crystal & space group & functional & calculated E$_{g}$^dir [eV] & direction-averaged hole mass m$_{h}$ (harmonic mean) [mₑ] \\
\hline
Na$_{3}$Ba$_{3}$Sb$_{2}$Bi & #189 & HSE06 hybrid DFT & 1.247 & 0.267 \\